Simulation summary

PBEsol ΔSCF on HSE06 geometries gives a Si atom (bonded to 4 Si at 2.35 to 2.37 Å; 2.8 Å from the defect's centre; 7.4 Å into the Si0.5Ge0.5 from the Si0.5Ge0.5/SiO2 interface at the channel's upper face) at interstitial H (charge -1; 7.2 Å into the Si0.5Ge0.5 from the Si0.5Ge0.5/SiO2 interface at the channel's upper face) in a stack of HfO2/SiO2 on (001) Si0.5Ge0.5 coherently strained to silicon (remark: atoms' shifts narrowly missed their lab check; one small model of the interface; the alloy is an ordered stand-in; the frozen core made Si's shifts 12% too large in test molecules) a Si 2p XPS peak shift towards higher binding energy from the mean peak position inside defect-free Si0.5Ge0.5 of -0.24 eV, a Si 2p binding energy shift due to initial-state effects, relative to the line averaged over the Si0.5Ge0.5 interior before the defect is introduced of -0.32 eV and a Si 2p final-state shift vs. the average peak position in the interior of the pristine Si0.5Ge0.5 of 0.08 eV.

HSE06 ΔSCF gives a Si atom (bonded to 4 C at 1.86 to 1.89 Å; 2.5 Å from the defect's centre; 1.4 Å into the 4H-SiC from the interface at the C face (000-1) of 4H-SiC) at a C dangling bond (backed by three Si) with added NH2 (charge 0; 0.6 Å into the amorphous SiO2 from the interface at the C face (000-1) of 4H-SiC) in a stack of 4H-SiC slab with SiO2-covered polar surfaces (remark: atoms' shifts narrowly missed their lab check; one small model of the interface; the frozen core made Si's shifts 12% too large in test molecules) a Si 2p core-level shift (CLS) referenced to the same atom in the defect-free cell of -0.08 eV.

HSE06 ΔSCF predicts that a Si atom (bonded to 1 H at 1.48 Å, 1 O at 1.76 Å and 2 Si at 2.33 to 2.34 Å; bonded to the added H; 0.9 Å into the Si from the interface) at interstitial H (charge +1; 0.1 Å into the amorphous SiO2 from the interface) in a stack of (110)Si/SiO2 structure (remark: atoms' shifts narrowly missed their lab check; one small model of the interface; atoms move off their sites; the frozen core made Si's shifts 12% too large in test molecules) has a Si 2p core-level shift (CLS) referenced to the same atom in the defect-free cell of 0.97 eV.

HSE06 ΔSCF gives a Si atom (bonded to 1 F at 1.62 Å and 3 Si at 2.34 to 2.37 Å; bonded to the added F; 1.0 Å into the Si0.75Ge0.25 from the interface) at a Si dangling bond (backed by three Si, a centre of the Pb family) with added F (charge 0; 0.3 Å into the Si0.75Ge0.25 from the interface) in a stack of SiO2 on Si0.75Ge0.25(110) strained to Si (remark: atoms' shifts narrowly missed their lab check; one small model of the interface; the frozen core made Si's shifts 12% too large in test molecules) a Si 2p XPS peak shift towards higher binding energy from the mean peak position inside defect-free Si0.75Ge0.25 of 0.99 eV.

PBEsol ΔSCF on HSE06 geometries predicts that a Si atom (bonded to 1 H at 1.42 Å and 3 N at 1.76 to 1.79 Å; 2.7 Å from the defect's centre; 2.2 Å into the amorphous Si3N4 from the interface at the metal face (0001) of Al0.25Ga0.75N) at interstitial H (charge -1; 0.9 Å into the amorphous Si3N4 from the interface at the metal face (0001) of Al0.25Ga0.75N) in a stack of Si3N4/Al0.25Ga0.75N structure with polar interfaces (remark: atoms' shifts narrowly missed their lab check; one small model of the interface; a bond of the stack has broken; the frozen core made Si's shifts 12% too large in test molecules) has a Si 2p binding energy shift relative to the average inside the defect-free amorphous Si3N4 of -1.23 eV, an initial-state contribution to the Si 2p core-level shift relative to the mean line position inside defect-free amorphous Si3N4 of -1.18 eV and a total minus initial-state Si 2p BE shift, both measured from the mean line inside the amorphous Si3N4 with the defect absent of -0.05 eV.

HSE06 ΔSCF predicts that a Si atom (bonded to 3 O at 1.60 to 1.66 Å and 1 Si at 2.38 Å; 1.4 Å from the defect's centre; 1.4 Å into the amorphous SiO2 from the interface) at an O vacancy (charge 0; 1.9 Å into the amorphous SiO2 from the interface) in a stack of monoclinic-phase (001) HfO2 on top of a-SiO2 (remark: atoms' shifts narrowly missed their lab check; one small model of the interface; the frozen core made Si's shifts 12% too large in test molecules) has a Si 2p binding energy shift relative to the average inside the defect-free amorphous SiO2 of -1.05 eV.

HSE06 ΔSCF predicts that a Si atom (bonded to 4 N at 1.73 to 1.80 Å; 1.7 Å from the defect's centre; 3.8 Å into the amorphous Si3N4 from the interface) at an N dangling bond (backed by two Si) (charge 0; spin moment 1 μB; 4.4 Å into the amorphous Si3N4 from the interface) in a stack of SiO2 film on Si3N4 (remark: atoms' shifts narrowly missed their lab check; one small model of the interface; the mean of any spin-split line; the frozen core made Si's shifts 12% too large in test molecules) has a Si 2p binding energy shift relative to the average inside the defect-free amorphous Si3N4 of 0.18 eV.

r2SCAN ΔSCF gives a nearest-neighbor N_C–N_C pair in 4H-silicon carbide (4H polytype, charge 0, on the C site with 4 Si at 1.89 Å and the C site with 4 Si at 1.88 to 1.90 Å, atom: Si with 2 C at 1.84 Å, 1 N at 1.86 Å and 3 Si at 2.40 to 2.58 Å, 1.9 Å from the defect) (remark: such values missed their lab check; the frozen core may make Si's shifts 10 to 20% too large) a Si 2p binding energy shift with respect to the corresponding site in the pristine bulk of -0.35 eV, a Si 2p core-level shift with respect to the site-averaged pristine bulk value of -0.36 eV, an initial-state contribution to the Si 2p core-level shift relative to the same site in the perfect crystal of -0.02 eV and a final-state term of the Si 2p CLS (referenced to the equivalent site in the defect-free bulk) of -0.33 eV.

PBEsol ΔSCF on r2SCAN geometries gives a Si atom (bonded to 4 O at 1.58 to 1.69 Å; bonded to the added O; 2.8 Å into the amorphous SiO2 from the electrode's outer plane) at interstitial O (1.8 Å into the amorphous SiO2 from the electrode's outer plane) in a stack of TiN(001)/amorphous SiO2/TiN(001) with an excess of 1.7 O atoms nm⁻² (remark: atoms' shifts narrowly missed their lab check; one small model of the interface; the shift's zero is unsure by a few tenths of an eV; the frozen core made Si's shifts 12% too large in test molecules) a Si 2p core-level shift relative to the mean binding energy 3 to 5.5 Å from the metal in defect-free amorphous SiO2 of -0.60 eV, an initial-state Si 2p binding-energy shift with respect to the mean peak position 3–5.5 Å from the metal in amorphous SiO2 without the defect of -0.38 eV and a final-state component of the Si 2p CLS vs. the mean line in defect-free a-SiO2 at 3–5.5 Å from the metal of -0.22 eV.

PBEsol ΔSCF on r2SCAN geometries predicts that Y_Zr in zircon (ZrSiO4) (charge -1, atom: Si with 4 O at 1.61 to 1.63 Å, 3.0 Å from the defect) (remark: such values missed their lab check; the frozen core may make Si's shifts 10 to 20% too large) has a binding-energy shift of the Si 2p photoemission peak from its position in the defect-free material of -0.41 eV.

HSE06 ΔSCF predicts that a Si atom (bonded to 1 H at 1.48 Å, 2 O at 1.62 to 1.63 Å and 1 Si at 2.38 Å; bonded to the added H; 0.2 Å into the amorphous SiO2 from the Si/SiO2 interface at the channel's upper face) at interstitial H (charge 0; spin moment 1 μB; 1.3 Å into the amorphous SiO2 from the Si/SiO2 interface at the channel's upper face) in a stack of ZrO2/SiO2 on Si(001) (remark: atoms' shifts narrowly missed their lab check; one small model of the interface; the mean of any spin-split line; the frozen core made Si's shifts 12% too large in test molecules) has a Si 2p core-level shift (CLS) referenced to the same atom in the defect-free cell of 0.29 eV.

PBEsol ΔSCF on HSE06 geometries predicts that a Si atom (bonded to 4 Si at 2.30 to 2.48 Å; 3.5 Å from the defect's centre; 2.6 Å into the Si from the interface) at an N dangling bond (backed by two Si) with added H (charge +2; 0.1 Å into the amorphous Si3N4 from the interface) in a stack of Si3N4 on Si(001) (remark: atoms' shifts narrowly missed their lab check; one small model of the interface; includes a wider rearrangement of the stack; the frozen core made Si's shifts 12% too large in test molecules) has a ΔBE(Si 2p) vs. the interior mean of defect-free Si of 0.43 eV, an initial-state component of the Si 2p binding-energy shift, referenced to the average peak position inside the pristine silicon of 0.61 eV and a Si 2p BE shift due to core-hole screening, relative to the mean line inside the Si in the absence of the defect of -0.18 eV.